DFT results

According to PET-OMAD-S (machine-learned potential), BaSrTi2O6 in Fm-3m (remark: doubtful: the cell and its end members may not have kept one structure) has an alloy formation enthalpy from the I4/mcm parent compounds SrTiO3 and BaTiO3 of 6.867 meV/atom.